Computed values

Q: What does HSE06 on r2SCAN+rVV10 geometries give for layered hexagonal (held flat) AlN with Sc on 25% of the cation sites (clamped to the wurtzite phase's (0001) plane at -1% biaxial strain, one quasi-random Al36Sc12N48 cell) (remark: not checked against measurements)?
A: The energy relative to the wz film is 353.1 meV per formula unit.

Q: What does DFT-LDA give for Mg-Ti co-doped h-BN-like AlN (8.33% Mg, 8.33% Ti of cation sites), constrained to be planar (epitaxially strained to the (0001) plane of the wurtzite phase at 0% biaxial strain, single Al40Mg4Ti4N48 SQS) (remark: not checked against measurements)?
A: The energy relative to the wz film is 283.9 meV per formula unit.

Task: estimate the DFT-LDA result for Sc-doped layered hexagonal GaN (25% of cation sites, layers held flat) (epitaxially strained to the (0001) plane of the wurtzite phase at +3% biaxial strain, single Ga36Sc12N48 SQS) (remark: not checked against measurements).
Answer: energy relative to the wz film 224.3 meV per formula unit

Task: estimate the DFT (PBEsol) result for La-doped layered hexagonal Al0.75Sc0.25N (8.33% of cation sites, layers held flat) (epitaxially strained to the (0001) plane of the wurtzite phase at -2% biaxial strain, single Al32Sc12La4N48 SQS) (remark: not checked against measurements).
Answer: energy relative to the wz film 419.5 meV per formula unit

Q: What does HSE06 on r2SCAN+rVV10 geometries give for layered hexagonal (held flat) AlN with In on 16.7% of the cation sites (clamped to the wurtzite phase's (0001) plane at -3% biaxial strain, one quasi-random Al40In8N48 cell) (remark: not checked against measurements)?
A: The energy relative to the wz film is 710.5 meV per formula unit.

Q: What does r2SCAN meta-GGA give for Sc-doped layered hexagonal GaN (41.7% of cation sites, layers held flat) (epitaxially strained to the (0001) plane of the wurtzite phase at -1% biaxial strain, single Ga28Sc20N48 SQS) (remark: not checked against measurements)?
A: The energy relative to the wz film is 325.9 meV per formula unit.

Task: estimate the DFT-LDA result for In-doped layered hexagonal AlN (8.33% of cation sites, layers held flat) (epitaxially strained to the (0001) plane of the wurtzite phase at +2% biaxial strain, single Al44In4N48 SQS) (remark: not checked against measurements).
Answer: energy relative to the wz film 300.0 meV per formula unit

Task: estimate the HSE06 on r2SCAN+rVV10 geometries result for Y-doped layered hexagonal GaN (8.33% of cation sites, layers held flat) (epitaxially strained to the (0001) plane of the wurtzite phase at +3% biaxial strain, single Ga44Y4N48 SQS) (remark: not checked against measurements).
Answer: energy relative to the wz film 381.5 meV per formula unit

Task: estimate the r2SCAN+rVV10 result for Lu-doped layered hexagonal AlN (33.3% of cation sites, layers held flat) (epitaxially strained to the (0001) plane of the wurtzite phase at +2% biaxial strain, single Al32Lu16N48 SQS) (remark: not checked against measurements).
Answer: energy relative to the wz film 203.1 meV per formula unit

Q: What does DFT (PBEsol) give for Y-doped layered hexagonal Al0.67Sc0.33N (8.33% of cation sites, layers held flat) (epitaxially strained to the (0001) plane of the wurtzite phase at +3% biaxial strain, single Al28Sc16Y4N48 SQS) (remark: not checked against measurements)?
A: The energy relative to the wz film is 46.1 meV per formula unit.

Q: What does r2SCAN+rVV10 give for Ga-doped layered hexagonal Al0.67Sc0.33N (16.7% of cation sites, layers held flat) (epitaxially strained to the (0001) plane of the wurtzite phase at -3% biaxial strain, single Al24Sc16Ga8N48 SQS) (remark: not checked against measurements)?
A: The energy relative to the wz film is 494.5 meV per formula unit.

Task: estimate the r2SCAN+rVV10 result for Mg-doped layered hexagonal ZnO (33.3% of cation sites, layers held flat) (epitaxially strained to the (0001) plane of the wurtzite phase at +1% biaxial strain, single Zn32Mg16O48 SQS) (remark: not checked against measurements).
Answer: energy relative to the wz film 146.3 meV per formula unit

Task: estimate the r2SCAN+rVV10 result for La-doped layered hexagonal GaN (16.7% of cation sites, layers held flat) (epitaxially strained to the (0001) plane of the wurtzite phase at -2% biaxial strain, single Ga40La8N48 SQS) (remark: not checked against measurements).
Answer: energy relative to the wz film 472.6 meV per formula unit

Q: What does DFT (PBEsol) give for B-doped layered hexagonal AlN (4.17% of cation sites, layers held flat) (epitaxially strained to the (0001) plane of the wurtzite phase at +3% biaxial strain, single Al46B2N48 SQS) (remark: not checked against measurements)?
A: The energy relative to the wz film is 206.1 meV per formula unit.

Task: estimate the HSE06 on r2SCAN+rVV10 geometries result for Ca-Si co-doped h-BN-like AlN (8.33% Ca, 8.33% Si of cation sites), constrained to be planar (epitaxially strained to the (0001) plane of the wurtzite phase at +3% biaxial strain, single Al40Ca4Si4N48 SQS) (remark: not checked against measurements).
Answer: energy relative to the wz film 252.5 meV per formula unit

Task: estimate the r2SCAN meta-GGA result for Y-doped layered hexagonal Al0.75Sc0.25N (8.33% of cation sites, layers held flat) (epitaxially strained to the (0001) plane of the wurtzite phase at -1% biaxial strain, single Al32Sc12Y4N48 SQS) (remark: not checked against measurements).
Answer: energy relative to the wz film 350.8 meV per formula unit

Task: estimate the DFT-LDA result for layered hexagonal (held flat) AlN (clamped to the wurtzite phase's (0001) plane at -2% biaxial strain) (remark: not checked against measurements).
Answer: energy relative to the wz film 583.8 meV per formula unit

Task: estimate the HSE06 on r2SCAN+rVV10 geometries result for In-doped layered hexagonal AlN (33.3% of cation sites, layers held flat) (epitaxially strained to the (0001) plane of the wurtzite phase at +1% biaxial strain, single Al32In16N48 SQS) (remark: not checked against measurements).
Answer: energy relative to the wz film 454.2 meV per formula unit

Task: estimate the DFT-LDA result for layered hexagonal (held flat) Al0.67Sc0.33N with La on 8.33% of the cation sites (clamped to the wurtzite phase's (0001) plane at 0% biaxial strain, one quasi-random Al28Sc16La4N48 cell) (remark: not checked against measurements).
Answer: energy relative to the wz film 264.9 meV per formula unit

Q: What does r2SCAN meta-GGA give for layered hexagonal (held flat) GaN with Sc on 50% of the cation sites (clamped to the wurtzite phase's (0001) plane at +2% biaxial strain, one quasi-random Ga24Sc24N48 cell) (remark: not checked against measurements)?
A: The energy relative to the wz film is 103.5 meV per formula unit.

Q: What does DFT (PBEsol) give for La-doped layered hexagonal AlN (16.7% of cation sites, layers held flat) (epitaxially strained to the (0001) plane of the wurtzite phase at +1% biaxial strain, single Al40La8N48 SQS) (remark: not checked against measurements)?
A: The energy relative to the wz film is 370.9 meV per formula unit.

Task: estimate the HSE06 on r2SCAN+rVV10 geometries result for layered hexagonal (held flat) AlN with Mg on 16.7% of the cation sites and Ta on 8.33% of the cation sites (clamped to the wurtzite phase's (0001) plane at -2% biaxial strain, one quasi-random Al36Mg8Ta4N48 cell) (remark: not checked against measurements).
Answer: energy relative to the wz film 474.5 meV per formula unit

Q: What does r2SCAN meta-GGA give for Sc-doped layered hexagonal AlN (8.33% of cation sites, layers held flat) (epitaxially strained to the (0001) plane of the wurtzite phase at +2% biaxial strain, single Al44Sc4N48 SQS) (remark: not checked against measurements)?
A: The energy relative to the wz film is 242.5 meV per formula unit.

Q: What does DFT-LDA give for Lu-doped layered hexagonal GaN (16.7% of cation sites, layers held flat) (epitaxially strained to the (0001) plane of the wurtzite phase at +3% biaxial strain, single Ga40Lu8N48 SQS) (remark: not checked against measurements)?
A: The energy relative to the wz film is 307.3 meV per formula unit.

Task: estimate the HSE06 on r2SCAN+rVV10 geometries result for the layered hexagonal polymorph of GaN with its layers kept planar (εxx = εyy = +3% referred to the wurtzite phase's (0001) plane) (remark: not checked against measurements).
Answer: energy relative to the wz film 448.9 meV per formula unit

Q: What does DFT (PBEsol) give for Lu-doped layered hexagonal GaN (8.33% of cation sites, layers held flat) (epitaxially strained to the (0001) plane of the wurtzite phase at +1% biaxial strain, single Ga44Lu4N48 SQS) (remark: not checked against measurements)?
A: The energy relative to the wz film is 441.8 meV per formula unit.

Task: estimate the r2SCAN meta-GGA result for layered hexagonal (held flat) GaN with La on 8.33% of the cation sites (clamped to the wurtzite phase's (0001) plane at +2% biaxial strain, one quasi-random Ga44La4N48 cell) (remark: not checked against measurements).
Answer: energy relative to the wz film 427.8 meV per formula unit

Q: What does r2SCAN+rVV10 give for Gd-doped layered hexagonal AlN (8.33% of cation sites, layers held flat) (epitaxially strained to the (0001) plane of the wurtzite phase at -3% biaxial strain, single Al44Gd4N48 SQS) (remark: not checked against measurements)?
A: The energy relative to the wz film is 645.6 meV per formula unit.

Task: estimate the HSE06 on r2SCAN+rVV10 geometries result for Gd-doped layered hexagonal AlN (33.3% of cation sites, layers held flat) (epitaxially strained to the (0001) plane of the wurtzite phase at +2% biaxial strain, single Al32Gd16N48 SQS) (remark: not checked against measurements).
Answer: energy relative to the wz film 279.2 meV per formula unit

Task: estimate the DFT (PBEsol) result for layered hexagonal (held flat) ZnO with Mg on 16.7% of the cation sites (clamped to the wurtzite phase's (0001) plane at -2% biaxial strain, one quasi-random Zn40Mg8O48 cell) (remark: not checked against measurements).
Answer: energy relative to the wz film 318.0 meV per formula unit

Q: What does DFT-LDA give for B-doped layered hexagonal Al0.67Sc0.33N (16.7% of cation sites, layers held flat) (epitaxially strained to the (0001) plane of the wurtzite phase at +1% biaxial strain, single Al24Sc16B8N48 SQS) (remark: not checked against measurements)?
A: The energy relative to the wz film is 163.1 meV per formula unit.

Task: estimate the r2SCAN+rVV10 result for B-doped layered hexagonal AlN (8.33% of cation sites, layers held flat) (epitaxially strained to the (0001) plane of the wurtzite phase at -3% biaxial strain, single Al44B4N48 SQS) (remark: not checked against measurements).
Answer: energy relative to the wz film 590.5 meV per formula unit